First-principles data

vdW-DF run on La2Ag3CuAl4 (P-4m2, tetragonal), neutral La-on-Al antisite (site 1 of 3), 40-atom cell, from the pure elements (remark: doubtful: it includes the strain energy of another functional's geometry) finished: formation energy = 1.7 eV
HSE12s run on ordered TaWS3.5Se0.5 (Cm, monoclinic), S-site P (site 7 of 7), 1 in 21 finished: mean density of states in a window of roughly ±0.4 eV centred on EF = 0.228 states/eV per atom
DFT-PBEsol run on NbRhNi2 (P4/mmm, tetragonal) finished: V/N = 13 A^3/atom
HSEsol run on La2Pt3As (Fmmm), Bi substituting for As, 1 in 6 finished: mean density of states in a window of roughly ±0.4 eV centred on EF = 0.357 states/eV per atom
DFT-PBEsol run on Au5Cu (Cmmm), (100) surface, 9.8 Å film finished: computed VBM–CBM gap = 0.0 eV
r2SCAN+SOC run on LaZr2Ga2 (I4/mmm, tetragonal) (remark: doubtful: it includes the strain energy of another functional's geometry) finished: E_form = -0.5 eV/atom
MS0 run on Mn2AlB2 (P4/mbm), Re substituting for Mn, 1 in 12 (remark: doubtful: it includes the strain energy of another functional's geometry) finished: substitution energy = -0.3 eV
DFT-PBEsol run on ZrNb2V3Ir2 (C2) finished: mean density of states in a window of roughly ±0.4 eV centred on EF = 0.844 states/eV per atom, energy relative to the composition-weighted average of ZrNb5Ir2 and ZrV5Ir2 in their P-4m2 forms = 15.19 meV per atom
SevenNet-0 (machine-learned potential) run on YC3O6H3 (R3m), N substituting for O (2-fold site), 1 in 12 finished: substitution energy = 3.6 eV
hybrid DFT (HSE06) run on Y2PtAg(110) surface (P4/mmm, tetragonal), 7.4 Å film finished: workfunction = 3.2 eV
DFT (r2SCAN) run on BaSr5ZrO8 (Immm, orthorhombic) (remark: doubtful) finished: harmonic average of the effective mass of holes over crystal directions = 1.087 m_e
r2SCAN+D3(BJ) run on AuAsO4(100) surface (I-4, tetragonal), 6.0 Å film finished: E_vac − E_VBM = 7.9 eV
hybrid DFT (HSE06) run on BaCo2F6 (P-31m, trigonal) finished: a = 5.448 Å, cell parameter along the c axis = 5.544 Å, mass per unit volume = 4.301 g cm⁻³, average nearest-neighbor distance = 2.115 Å, shortest interatomic distance = 2.053 Å
DFT (r2SCAN) run on ZnGa2GeO6 (P-3m1, trigonal), O-site N (next to 3 Ga), 1 in 24 finished: computed widest band gap in the vicinity of the Fermi level = 0.436 eV, computed energy separation between the highest filled and lowest empty states = 0.000 eV
MACE-MPA-0 (machine-learned potential) run on MnFe4Ni5 (P4/m, tetragonal) finished: Hill shear modulus = 89.28 GPa, E_Hill = 227.9 GPa, C11 = 248.7 GPa, C12 = 108.9 GPa, C13 = 130.4 GPa, C33 = 307.4 GPa
EAM (force field) run on FeNi4Pt4 (I4/mmm, tetragonal) finished: V/N = 12 A^3/atom